DFT results

Compound, Symmetry, System, Functional, Remark, Result
orthorhombic Fr3CsPt2H4 (francium cesium platinum hydride), Amm2, under biaxial strain of +1.5% in the (100) plane, HSE06, -, calculated E_gap 2.03 eV
cubic silicon, Ia-3, -1.2% uniaxial deformation along [111], PET-MAD-S 1.6 (machine-learned potential), -, strain energy 1.151 meV/atom; applied uniaxial stress (σ > 0 for tension) -1.751 GPa
orthorhombic V-Ni-Pd compound V8NiPd, Cmmm, -, r2SCAN, doubtful: the cell and its end members may not have kept one structure, alloy formation enthalpy from the I4/mmm parent compounds V4Pd and V4Ni 15.83 meV/atom
tetragonal Nb-V-Mo compound Nb2VMo, P4/mmm, -, PBEsol, -, minimum optical phonon frequency ω_min at the Γ point (imaginary modes negative) 119.5 cm-1; ab-plane electron-phonon resistivity at 300 K 14.67 μΩ-cm; c-axis ρe-ph at 300 K 13.40 μΩ-cm; electron-phonon coupling parameter 0.873; electronic mean free path ℓ at 300 K 4.263 nm
tetragonal MgHg4Se4Te, I-4m2, under biaxial strain of +3.6% in the (001) plane, PBEsol, without LO-TO splitting, highest optical phonon frequency at Γ 267 cm-1
cubic Au4Si (gold silicide), Im-3m, -, PBEsol, -, ΔHf 0.02 eV atom⁻¹
tetragonal Na2BaSrAs2 (sodium barium strontium arsenide), P-4m2, -, r2SCAN, -, mass density 3.527 g/cm3; average nearest-neighbor distance 3.165 angstrom; average bond length from Sr to its 4 closest atoms 3.135 angstrom; average bond length from Ba to its 4 closest atoms 3.227 angstrom
tetragonal Na2MgSbH, P4/mmm, -, LDA, -, electronic density of states near the Fermi level (within about 0.2 eV) 0.156 states/eV per atom
Sr2OPo, P4/nmm, +4.5% shear strain between [001] and [110], PBEsol, without LO-TO splitting, highest optical phonon frequency at Γ 383 cm-1
rhombohedral YGaH6 (yttrium gallium hydride), R-3m, -, PBEsol, -, ΔHf -0.05 eV atom⁻¹
Li2ScBiTe4, P2/m, on the lattice of Li2YBiTe4, optB88-vdW, -, calculated E_gap 1.22 eV
cubic Mg3SnO (magnesium tin oxide), Pm-3m, -, PBEsol, -, atomic volume 16.4 A^3/atom
LaCd2, Fd-3m, -, r2SCAN, -, electron-phonon coupling parameter 0.516; electronic mean free path ℓ at 300 K 4.752 nm
tetragonal Ag-Cu compound AgCu8, I4/mmm, -, HSEsol, "doubtful: the k-mesh, or the interpolation on it, may be too coarse", electronic density of states near the Fermi level (within about 0.2 eV) 0.223 states/eV per atom
cubic Y-Ni-Cu compound YNi4Cu, F-43m, -, r2SCAN, without LO-TO splitting, highest optical phonon frequency at Γ 340 cm-1
tetragonal BaSrO2 (barium strontium oxide), P4/mmm, -, AFQMC, -, cohesive energy 5.108 eV atom⁻¹
trigonal Ga4P3As, P3m1, -, r2SCAN, -, atomic volume 20.9 A^3/atom
TiCoNiAl, F-43m, -, PBEsol+SOC, -, electronic density of states near the Fermi level (within about 0.2 eV) 0.922 states/eV per atom; maximum atom-resolved spin moment 0.175 μ_B; largest orbital moment magnitude on any atom 0.007 μ_B
La2InSn, P4/mmm, on the lattice of La2InGa, PET-MAD-S 1.6 (machine-learned potential), doubtful: it relaxed to a cell whose proportions differ from the given one's by over 8%, minimum optical phonon frequency ω_min at the Γ point (imaginary modes negative) 70.25 cm-1
monoclinic CsTlIn2I4 (cesium thallium indium iodide), P2/m, -, LAK, doubtful, hole conductivity effective mass (directional harmonic mean) 1.191 m0
orthorhombic Al4N2PAs, Pmm2, -, LDA, -, atomic volume 14.9 A^3/atom
rhombohedral TiNb2Si2C5, R3m, -, r2SCAN, -, ΔHf -0.07 eV atom⁻¹
Sr4SSe3, Cmmm, -, B3PW91, -, calculated E_gap 3.55 eV
tetragonal YTiO (yttrium titanium oxide), P4/nmm, -, r2SCAN, -, minimum optical phonon frequency ω_min at the Γ point (imaginary modes negative) 127.3 cm-1
hexagonal Ba2Zn3Si (barium zinc silicide), P-6m2, -, AM05, -, calculated E_gap 0.00 eV
triclinic InFeF6 (indium iron fluoride), P-1, -1.5% uniaxial deformation along [11-20], r2SCAN, -, atomic volume 13.4 A^3/atom
TaRhCoCu, F-43m, -, PET-OMat-S (machine-learned potential), -, polycrystalline shear modulus in the Voigt-Reuss-Hill approximation 52.37 GPa; Hill Young's modulus EH 145.6 GPa; elastic modulus C11 237.9 GPa; elastic modulus C12 210.5 GPa; elastic modulus C44 116.8 GPa; Poisson's ratio from the Hill-averaged bulk and shear moduli 0.390
Hf4PbSiAs6, I-42m, -, PBEsol, -, atomic volume 19.0 A^3/atom
monoclinic Ag4Ti2SeSTe4, Cm, -, HISS+SOC, -, calculated E_gap 1.04 eV
cubic V-Ru-Ir-Ga compound VRuIrGa, F-43m, at 3 GPa, HSE06, -, magnetic moment per atom 0.25 μB per atom
orthorhombic Cu-Ir compound CuIr3, Cmmm, -1.2% uniaxial deformation along [100], PET-OMat-S (machine-learned potential), -, atomic volume 14.0 A^3/atom
cubic Zr-Ru-In compound ZrRu2In, Fm-3m, -, rev-vdW-DF2, -, atomic volume 17.0 A^3/atom